DFT results

At the PBE level, Sr<sub>2</sub>HfZrO<sub>6</sub> (No. 87) (remark: doubtful: it includes the strain energy of another functional's geometry) shows a ΔH<sub>mix</sub> relative to SrHfO<sub>3</sub> (I4/mcm) and SrZrO<sub>3</sub> (I4/mcm) of 0.227 meV/atom.

At the PBEsol level, Sr<sub>4</sub>HfZr<sub>3</sub>O<sub>12</sub> (No. 83) shows a ΔH<sub>mix</sub> relative to SrHfO<sub>3</sub> (I4/mcm) and SrZrO<sub>3</sub> (I4/mcm) of 0.242 meV/atom.